DFT results

At the OFR2 level, Au1 Cu1 Ni2 Sn8 [#139] (remark: doubtful: it includes the strain energy of another functional's geometry) shows a formation energy of -0.08 eV per atom.